Calculated properties

Crystal  Symmetry  Case  Theory  Remark  Mean electron effective mass [m_e]
monoclinic SnGe₃Se₃Te  Pm  +5.4% shear strain between [100] and [010]  SCAN  doubtful: the gap is so narrow that the bands may be inverted  0.20
rhombohedral MgZnSn₂O₆  R3  on the lattice of MgZnGe2O6  r2SCAN  -  0.32